monoclinic Sr3CuSb2O9 in C2/m
functional: r²SCAN+U
Bader partial charge averaged over Sr sites: 1.64 e
Bader partial charge averaged over Cu sites: 1.34 e
Bader partial charge averaged over Sb sites: 3.06 e
Bader partial charge averaged over O sites: -1.38 e